Simulation summary

When the exchange reaction SiH2I2(g) + Al(C2H5)3(g) → SiHI2CH2CH3(g) + AlH(C2H5)2(g) is calculated with CCSD(T)//ωB97X-D3(BJ) (remark: not checked against measurements), the enthalpy of reaction at 298 K is -24.8 kJ mol⁻¹.

When the exchange reaction Ga(CH3)3(g) + Zn(C2H5)2(g) → Ga(C2H5)(CH3)2(g) + Zn(C2H5)(CH3)(g) is calculated with CCSD(T)//ωB97X-D3(BJ) (remark: not checked against measurements), the enthalpy of reaction at 298 K is -5.7 kJ mol⁻¹.

We ran ωB97M-V//PBE0-D3(BJ) on the gas-phase reaction Ru(chd)(CO)3 → Ru(chd)(CO)2 + CO (chd: 1,3-cyclohexadiene) (remark: this method missed its lab check) and found that its reaction enthalpy at 298 K is 158.8 kJ mol⁻¹.

We ran ωB97M-V//PBE0-D3(BJ) on the gas-phase reaction Si(OMe)4 + H2S → Si(OMe)3(SH) + MeOH (remark: not checked against measurements) and found that its reaction enthalpy at 298 K is 57.6 kJ mol⁻¹, its free energy change ΔG for the reaction at 298 K, 1 bar is 50 kJ mol⁻¹, its free energy change ΔG for the reaction at 500 K, 1 bar is 44 kJ mol⁻¹ and its free energy change ΔG for the reaction at 700 K, 1 bar is 37 kJ mol⁻¹.

We ran ωB97M(2)//PBE0-D3(BJ) on the gas-phase reaction Ti(NMe2)3(OiPr) → Ti(NMe2)3(OH) + propene (remark: not checked against measurements) and found that its reaction enthalpy at 298 K is 75.8 kJ mol⁻¹.

When the gas-phase reaction SnH3(NH2) → SnH2 + NH3 is calculated with ωB97M-V//PBE0-D3(BJ) (remark: not checked against measurements), the reaction enthalpy at 298 K is 65.6 kJ mol⁻¹, the free energy change ΔG for the reaction at 298 K, 1 bar is 26 kJ mol⁻¹, the free energy change ΔG for the reaction at 500 K, 1 bar is 0.0 kJ mol⁻¹ and the free energy change ΔG for the reaction at 700 K, 1 bar is -26 kJ mol⁻¹.

We ran PBE0-D3(BJ)//ωB97X-D3(BJ) on the gas-phase insertion Al(CH3)2Cl + SiCl2 → Al(SiCl2CH3)(CH3)Cl and found that its enthalpy of reaction at 298 K is -165.9 kJ mol⁻¹.

We ran ωB97M-V//ωB97X-D3(BJ) on the gas-phase silylation Cu(dmap)2 + SiH4 → Cu(SiH3)(dmap) + Hdmap (Hdmap: 1-dimethylamino-2-propanol, dmap: 1-dimethylamino-2-propoxide) (remark: not checked against measurements) and found that its enthalpy of reaction at 298 K is 113.7 kJ mol⁻¹, its Gibbs free energy change for the reaction at 100 °C and 1 bar is 85.5 kJ mol⁻¹, its Gibbs free energy change for the reaction at 200 °C and 1 bar is 77.8 kJ mol⁻¹, its Gibbs free energy change for the reaction at 300 °C and 1 bar is 69.9 kJ mol⁻¹ and its Gibbs free energy change for the reaction at 400 °C and 1 bar is 62.1 kJ mol⁻¹.

We ran RPBE//PBE0-D3(BJ) on the gas-phase reaction Ni(CH2CHCH2)Cp → NiCp + CH2CHCH2 (remark: not checked against measurements) and found that its reaction enthalpy at 298 K is 299.6 kJ mol⁻¹.

When MoCl4 + SiH2Cl2 → Mo(SiHCl2)Cl3 + HCl (silylation, gas phase) is calculated with ωB97M-V//ωB97X-D3(BJ) (remark: not checked against measurements), the enthalpy of reaction at 298 K is 69.9 kJ mol⁻¹, the Gibbs free energy change for the reaction at 100 °C and 1 bar is 73.4 kJ mol⁻¹, the Gibbs free energy change for the reaction at 200 °C and 1 bar is 75.0 kJ mol⁻¹, the Gibbs free energy change for the reaction at 300 °C and 1 bar is 76.7 kJ mol⁻¹ and the Gibbs free energy change for the reaction at 400 °C and 1 bar is 78.3 kJ mol⁻¹.

We ran ωB97M(2)//PBE0-D3(BJ) on the gas-phase reaction NiF2 → NiF + F (remark: the program warned about an electronic state) and found that its reaction enthalpy at 298 K is 470.3 kJ mol⁻¹.

When the gas-phase addition MoO2F2 + CH3OH → MoO(CH3O)(OH)F2 is calculated with PBE0-D3(BJ)//ωB97X-D3(BJ) (remark: not checked against measurements), the enthalpy of reaction at 298 K is -48.7 kJ mol⁻¹.

We ran PW6B95-D3(BJ)//ωB97X-D3(BJ) on the reaction of AlCl3 with HI to form AlCl2I and HCl in the gas phase and found that its enthalpy of reaction at 298 K is 10.5 kJ mol⁻¹.

When the gas-phase reaction Al(CH3CH(CH3)O)(CH3)2 + SiF(OH)(OSiH3)2 → Al(OSiF(OSiH3)2)(CH3)2 + CH3CH(CH3)OH (second reactant: a molecular model of a silanol beside a fluoride; surface modeled: silica) is calculated with CCSD(T)//ωB97X-D3(BJ) (remark: not checked against measurements; the pair has a much lower bound form, so the molecule may stay on the site instead; the new group bends back onto the metal, which a surface may not allow), the enthalpy of reaction at 298 K is -29.6 kJ mol⁻¹.

When the gas-phase reaction SeH(NHtBu) → Se + tBuNH2 is calculated with r2SCAN-D4//PBE0-D3(BJ) (remark: not checked against measurements), the reaction enthalpy at 298 K is 123.6 kJ mol⁻¹.

We ran CCSD(T)//PBE0-D3(BJ) on the gas-phase reaction Ir(acac)(chd) + NH3 → Ir(NH2)(chd) + Hacac (acac: acetylacetonato, chd: 1,3-cyclohexadiene) (remark: not checked against measurements) and found that its reaction enthalpy at 298 K is 105.1 kJ mol⁻¹.